We ran GW (G0W0 from r²SCAN) on cubic BiAgSrBa (F-43m) (+4.5% biaxial strain in the (111) plane) and found that its calculated smallest direct gap is 0.641 eV. We ran HSE06+D3 on trigonal SnTiZrSe6 (P3m1) (+1% uniaxial strain along [0001]) and found that its calculated band gap is 0.70 eV. When trigonal In4NP3 (P3m1) is calculated with SG4, the volume is 22.7 Å³/atom. When trigonal VTiHfN3 (P3m1) (+1.6% biaxial strain in the (0001) plane, other dimensions held) is calculated with PBEsol+DMFT, the largest lasting moment of a d shell in the paramagnet is 1.846 μB and the largest instantaneous moment of a d shell is 2.383 μB. When cubic Sc3CoN (Pm-3m) is calculated with DFT-HSE06 (remark: without LO-TO splitting), the highest zone-center phonon frequency is 443 cm-1. We ran DFT-HSE06 on cubic GaFeMn2 (F-43m) (-3% biaxial strain in the (001) plane) (remark: doubtful) and found that its energy relative to the unstrained cell is 28.83 meV/atom and its mean in-plane stress, positive in tension is 5.844 GPa. We ran DFT (LDA) on B2 GaCo (Pm-3m) (+1% uniaxial strain along [001]) (remark: doubtful: the average over energy may be far from the value at the Fermi level itself, and can even change the other way) and found that its density of states within about 0.2 eV of the Fermi level is 0.672 states/eV per atom and its mean Fermi velocity is 2.781 10⁵ m/s. We ran DFT-r2SCAN on orthorhombic SnGeSi4 (Imm2) and found that its longitudinal speed of sound in a polycrystal is 6.478 km/s, its transverse speed of sound in a polycrystal is 3.899 km/s and its elastic Debye temperature is 453.3 K. We ran DD-r²SCANH on RbY2TlS4 (P-6m2) and found that its calculated band gap is 3.40 eV. When tetragonal AgK5O2Po (P4/mmm) is calculated with PET-MAD-S 1.6 (machine-learned potential), the shear modulus (Hill average) is 10.52 GPa, the Young's modulus (Hill average) is 27.46 GPa, the elastic constant C11 is 43.89 GPa, the elastic constant C12 is 9.89 GPa, the elastic constant C13 is 14.07 GPa and the elastic constant C33 is 48.27 GPa. We ran DFT-r2SCAN on cubic ordered RbMg0.5Hg0.5F3 (Fm-3m) and found that its formation energy is -2.88 eV/atom. We ran DFT-r2SCAN on WAl5 (R32) (+3.6% uniaxial strain along [1-100]) (remark: without LO-TO splitting) and found that its highest zone-center phonon frequency is 414 cm-1. We ran PET-OMat-S (machine-learned potential) on monoclinic Cu2Fe2Co (P2/m) and found that its formation energy is 0.12 eV/atom. We ran DFT-r2SCAN on orthorhombic Ge3Sn2C3 (Fmm2) and found that its density is 6.215 g/cm³, its mean distance to the nearest neighbour is 2.123 Å, its lattice constant a is 7.142 Å, its lattice constant b is 7.240 Å, its lattice constant c is 10.15 Å and its mean distance from the Sn site to its 3 nearest neighbours is 2.217 Å. When monoclinic ordered Sn0.25Si0.25Ge0.5 (Pm) is calculated with r²SCAN+SOC, the density of states within about 0.2 eV of the Fermi level is 0.019 states/eV per atom. When monoclinic BiYNa2O4 (P2/m) is calculated with DFT-r2SCAN, the calculated smallest direct gap is 2.804 eV.